Computed values

| formula | system | method | remark | result |
|---|---|---|---|---|
| (0001)-oriented β-Si$_3$N$_4$ with surface concentrations of 6.0 × 10¹⁴ NH$_2$/cm² and 6.0 × 10¹⁴ NH/cm² | N atom (in C8H21N3Ta; bonded to 2 C and Ta) of the adsorbed product of the step N-Ta(NtBu)(NEt2)2* + NH3 → N-Ta(NtBu)(NH2)(NEt2)* + HNEt2 (earlier: Ta(NtBu)(NEt2)3 binds at N-H and loses NEt2 as HNEt2), coverage = 0.67/nm2 | PBEsol ΔSCF on r2SCAN+rVV10 geometries | its lab check passed, but had no case like this; the product may have lower forms | core-level N 1s binding energy (from the vacuum level of the adsorbate-free surface, calibrated to one measured line) 402.31 eV; core-level N 1s binding-energy shift (relative to the substrate's own line) 1.76 eV |
| bare, unpassivated ($\bar{1}$11) surface of the monoclinic polymorph of HfO$_2$ | N atom (in C2H6N; bonded to 2 C, and to Hf of the surface) of the adsorbed product of the step Zr(NMe2)4 → Zr(NMe2)3* + NMe2*, coverage = 0.76/nm2 | HSE06 ΔSCF on r2SCAN+rVV10 geometries | its lab check passed, but had no case like this; the product may have lower forms | core-level N 1s binding energy (from the vacuum level of the adsorbate-free surface, calibrated to one measured line) 402.08 eV |
| clean (100) surface of TiN | N atom (bonded to 2 C and Sn; N-C 1.44 to 1.45 Å, N-Sn 2.03 Å; one of 2 alike) of intact adsorbed Sn(NMe2)4, coverage = 0.86/nm2 | RPBE ΔSCF on r2SCAN+rVV10 geometries | its lab check passed, but had no case like this; at best metastable, as a reacted form is lower; the hole is probably overscreened in this small cell | core-level N 1s binding energy (from the Fermi level, calibrated to one measured line) 399.11 eV; core-level N 1s binding-energy shift (relative to the substrate's own line) 1.89 eV |